Compound	Symmetry	System	observed	Theory	Result
LiCaAlN2	P2_1/c, monoclinic	-	-	HSE06	calculated band gap 3.40 eV
CaMgMo6S8	P1, triclinic	-	-	r2SCAN	enthalpy of formation -1.08 eV atom⁻¹
CdCl2·H2O	P-1, triclinic	-	CdCl2(H2O)1 (Pnma): formation enthalpy -688 kJ/mol (298 K)	HSE06+D3	enthalpy of formation -1.16 eV atom⁻¹
Nb3F7(010)	Cmce, orthorhombic	-	-	r2SCAN+rVV10	surface energy γ 0.30 J/m^2
Bi4MgO8	P-1, triclinic	-	-	r2SCAN	elongation of the Wulff shape 1.4; particle flatness (Wulff model) 1.22; Wulff area fraction of the main facet family 32 %; weighted surface energy γ̄ (Wulff shape) 0.42 J/m^2; 5 nm particle formation energy -1.324 eV atom⁻¹
BaY2Pd3	Cmcm, orthorhombic	-	-	r2SCAN	surface energy γ of the lowest-energy face in its most stable termination 0.22 J/m^2; work function ϕ of the energetically favoured termination of the easiest-to-form crystal face 1.90 eV
ZrTe(001)	P4/nmm, tetragonal	-	-	r2SCAN	workfunction 3.66 eV
ThOs2P2	P3221	-	-	HSE06	calculated minimum vertical gap between the valence and conduction bands 0.72 eV; bandgap calculated with spin–orbit coupling (SOC) 0.62 eV
BaSrPb2O6	Pmn21	-	-	r2SCAN	density 7.97 g/cm^3; E_hull (compound itself excluded from the hull) 9 meV/atom; E_coh per atom 4.57 eV atom⁻¹
LaAsO4	I4_1/a, tetragonal	-	-	HSE06	magnetic moment per atom 0.00 μB/atom
Y2GaIrW2O12(010)	Pc, monoclinic	on: cation	-	r2SCAN	Ead of NH3 on a metal(loid) cation -1.81 eV
K2ZnH2Te	Pmmn, orthorhombic	-	-	an optimally tuned hybrid with spin-orbit coupling	calculated band gap 4.57 eV
CaZr(PO4)2	I-4m2, tetragonal	-	-	r2SCAN	rigidity modulus 75 GPa; modulus of elasticity in tension 194 GPa
TiCoGe	Pnma, orthorhombic	O interstitial defect	-	r2SCAN	binding energy of an extra oxygen atom to the host lattice 1.66 eV; relaxation volume of one O interstitial 7.0 Å³; ΔM_tot of the cell on adding one O atom 0.04 Bohr magnetons
InGaSn2	I-42d, tetragonal	-	-	r2SCAN+rVV10	mean atomic volume 25.2 Å^3/atom
NaAcMg4Zn12N12	R3, rhombohedral	-	-	r2SCANh	density 6.09 g/cm^3